Calculated properties

Within optB88-vdW, rhombohedral LaAuCu2 (R3m) (remark: doubtful: it includes the strain energy of another functional's geometry) is found to have a formation energy of -0.40 eV atom⁻¹.
Within PET-OMat-S (machine-learned potential), HfTi5C2 (Pm) is found to have a formation energy of -0.45 eV atom⁻¹.
trigonal Ru3Co4Sn2 (P-3m1) was studied in OFR2 (remark: not the ground state; doubtful: it includes the strain energy of another functional's geometry), where its formation energy equals 0.26 eV atom⁻¹.
Within MACE-MPA-0 (machine-learned potential), trigonal KCuMnCl6 (P312) is found to have a formation energy of -1.16 eV atom⁻¹.
Within DFT (r2SCAN), tetragonal HfZrSn2As2 (P4mm) is found to have a formation energy of -0.56 eV atom⁻¹.
Hf2ZrSnTe6S2 (P2/m) was studied in TM (remark: doubtful: it includes the strain energy of another functional's geometry), where its formation energy equals -0.87 eV atom⁻¹.
Within DFT-PBEsol, trigonal Ru2Pt7 (P-31m) is found to have a formation energy of 0.02 eV atom⁻¹.
Within MACE-MPA-0 (machine-learned potential), YbNiIn5 (P4/mmm) is found to have a formation energy of -0.29 eV atom⁻¹.
tetragonal HfTiAg (P4/mmm) was studied in vdW-DF (remark: doubtful: it includes the strain energy of another functional's geometry), where its formation energy equals -0.05 eV atom⁻¹.
orthorhombic Ge2Si11C (Imm2) was studied in DFT (LDA) (remark: doubtful: it includes the strain energy of another functional's geometry), where its formation energy equals 0.14 eV atom⁻¹.
chalcopyrite ZnSiP2 (I-42d) was studied in optB88-vdW, where its formation energy equals -0.31 eV atom⁻¹. Experimentally, ZnSiP2 (I-42d) has a formation enthalpy of -123.9 kJ/mol, or -0.321 eV/atom.
orthorhombic BaLuAgS2Te (Cmcm) was studied in PET-MAD-S 1.6+D3(BJ) (machine-learned potential), where its formation energy equals -1.71 eV atom⁻¹.